Computed values

| Crystal | Space group | System | Theory | Remark | Result |
|---|---|---|---|---|---|
| trigonal HgCd3S3Se | No. 156 | - | PBEsol+SOC | doubtful: the gap is so narrow that the bands may be inverted | harmonic mean of the directional hole effective masses 0.147 m₀ |
| Al4GaP4Sb | Cm | -4.5% biaxial strain in the (001) plane | HSE06@PBE | - | calculated band-gap energy 0.67 eV |